Calculated properties

formula	case	functional	remark	core-level Pt 4f7/2 binding energy (from the Fermi level, calibrated to one measured line) [eV]	core-level Pt 4f7/2 binding-energy shift (relative to the substrate's own line) [eV]
bare Pt(111)	surface Pt atom (bonded to 9 Pt, and to W of the adsorbate; level with the adsorbate-free surface's top heavy atom) beside the adsorbed product of the step W(CO)6 → W(CO)5* + CO*, coverage 0.94 per nm²	PBEsol ΔSCF on r2SCAN+rVV10 geometries	its lab check passed, but had no case like this; the program warned about the relaxation's electronic state; the product may have lower forms	71.25	0.18